First-principles data

Q: What does r²SCAN on r²SCAN+rVV10 geometries give for a C atom (in C6H17N2OZr; bonded to 3 H and N; one of 2 alike) of the adsorbed product of the step O-Zr(NEtMe)3* + H2O → O-Zr(NEtMe)2(OH)* + HNEtMe (earlier: Zr(NEtMe)4 binds at O-H and loses NEtMe as HNEtMe) on hydroxylated hexagonal La2O3(0001) surface at a coverage of 10.0 OH nm⁻² (coverage 0.83 per nm²) (remark: one of several forms of this termination; the surface is metastable, as it has a lower form; the product may have lower forms; a little less sure, as it converged slowly)?
A: The q_Bader(C) with the core hole (hole charge included) is -0.74 e and the change in adsorbate Bader electron population from the ground state to the core-hole state (overestimates electron transfer) is 0.16.

Task: estimate the r²SCAN on r²SCAN+rVV10 geometries result for a C atom (bonded to H, 2 C and Al; one of 3 alike) of intact adsorbed Al(iPr)3 on α-cristobalite SiO2 (101) with silanol number α_OH = 4.9 nm⁻² (single silanols) (coverage 0.61 per nm²).
Answer: C Bader charge (ground state) -0.56 e, q_Bader(C) with the core hole (hole charge included) -1.24 e, change in adsorbate Bader electron population from the ground state to the core-hole state (overestimates electron transfer) 0.06 and difference between the highest and lowest initial-state C 1s shifts of like atoms 0.41 eV